First-principles data

1. MnP-type nickel monosilicide, migration of the Sn_Ni–V_Ni pair, path: the lowest for long-range travel along one line: RPBE (remark: a rival form or path lies close; not checked against measurements) minimum eigenvalue of ΔP_ij = P_ij(saddle) − ⟨P_ij(ground state)⟩, averaged over orientations, P being the elastic dipole tensor (positive for expansion) -1.2 eV, intermediate principal value of the saddle-point elastic dipole tensor relative to the orientation-averaged ground state (positive = expansive) 4.3 eV, max. principal value of the migration dipole tensor, transition state minus orientational average of the ground state (> 0 for expansion) 11.3 eV
2. product complex of the gas-phase reaction Zr(N(CH3)2)4 + SiH3OH → Zr(N(CH3)2)3(OSiH3) + HN(CH3)2, singlet; second reactant: a molecular model of a lone silanol, in its smallest model; surface modeled: silica: PBE0-D3(BJ)//ωB97X-D3(BJ) (remark: not checked against measurements) H − H(separated reactants) at 298 K -151.0 kJ mol⁻¹
3. otherwise H-terminated GaN(0001), reaction NH3(g) + CH3* → NH2* + CH4(g) (exchange with a surface group; the molecule's H atom bonds to the surface group's C atom, and the rest of the molecule stays on the surface) at a surface Ga atom, θ_H = 0.75 ML, neighbouring Ga site occupied by H, cell area 1.05 nm²: ωB97M-V//r2SCAN+rVV10 (remark: not checked against measurements) E_ads before reaction (negative = bound) -1.98 eV, reaction energy from separated reactants to separated products -0.68 eV, reaction energy excluding product desorption (separated reactants to adsorbed products) -0.67 eV
4. clean Si(001)-2×1 (4-dimer supercell), reaction Si2H6(g) → Si2H5* + H* (dissociative adsorption) at the two atoms of one dimer (bare Si and bare Si), 1.18 nm² supercell: r2SCAN+rVV10 ΔZPE‡ (transition state minus adsorbed state) -0.03 eV, ZPE correction to the transition state energy, referenced to the separated reactants 0.00 eV, zero-point energy correction to the adsorption energy before reaction 0.03 eV, ZPE correction to the reaction energy, separated reactants → product 0.04 eV
5. oxygen vacancy (V_O) close to the interface between amorphous HfO2 and amorphous InGaZn4O7, 0.9 Å into the amorphous InGaZn4O7 from interface 2, total charge 0, reaction: the O vacancy + H2 → 2 H on its cations: RPBE (remark: one path at one site in one model; not checked against measurements) reaction energy ΔE_r (E_FS − E_IS) -0.17 eV
6. gas-phase reaction WCl5(SMe2) → WCl5 + Me2S: a collision-limit estimate on CCSD(T)//PBE0-D3(BJ) (remark: not checked against measurements; spin-orbit coupling is treated only roughly) log10 of the upper limit to the high-pressure-limit rate constant (s⁻¹) at 200 °C 8.1, log10 of the upper limit to the high-pressure-limit rate constant (s⁻¹) at 300 °C 9.8, log10 of the upper limit to the high-pressure-limit rate constant (s⁻¹) at 400 °C 11.0
7. low-density amorphous structure of InGaZnO4 at 4.75 grams per cubic centimetre, O atom (bonded to 1 Ga and 2 Zn; 3.91 Å from the defect) at interstitial H (charge -1; as a hydroxyl; nearest metals Ga at 2.5 Å, Zn at 2.5 Å, Ga at 2.9 Å, Zn at 2.9 Å and Zn at 3.2 Å): LAK on r2SCAN geometries (remark: such values missed their lab check; a learned potential made the glass; metals trap two of the electrons, and in HSE06 such forms are almost never as stable as charge +1; includes a lasting rearrangement of the glass) nuclear quadrupole coupling constant C_Q of ¹⁷O -5.06 MHz
8. reaction AlOBr(g) → AlO(g) + Br(g): CCSD(T)//ωB97X-D3(BJ) (remark: not checked against measurements) bond dissociation energy (BDE) at 0 K 3.73 eV
9. clean Cu(111) surface, band of the antisymmetric C-H stretch of CH2 bonded to C and S (mixed with the antisymmetric C-H stretch of CH3 bonded to C; one mode per cell) at the reacting site after the step EtSH → SEt* + H* (EtSH dissociates at a bond to H), 0.9 nm² surface cell: r2SCAN+rVV10 (remark: the product may have lower forms) average interatomic distance in the bonds that stretch 1.093 angstrom, bond-projected interatomic force constant in Cartesian coordinates 30.1 eV/Å², relative weight of the specified vibration in the band 60 %
10. Ta(NH2)F adsorbed on N-terminated ε-TaN(10-11): r2SCAN+rVV10//rev-vdW-DF2 (remark: the same calculation in rev-vdW-DF2 missed its lab check) energy of formation from Ta(s), HF(g), NH3(g) and H2(g) -3.53 eV
11. one Y atom on defect-free freestanding single-layer GaS: RPBE on r2SCAN+rVV10 geometries (remark: not checked against measurements; assumes that the spin changes freely; a lower state that displaces an atom of the sheet isn't counted) ΔE‡ for passage through the sheet from the most stable site 1.58 eV
12. monoclinic zirconia, gallium substitutional on zirconium (GaZr), charge -1, atom: O with 1 Ga at 2.11 Å and 3 Zr at 2.14 to 2.29 Å, 2.1 Å from the defect: r2SCAN meta-GGA ground-state q_Bader(O) -1.35 e, Bader charge difference Δq of O (defective minus pristine crystal) 0.01 e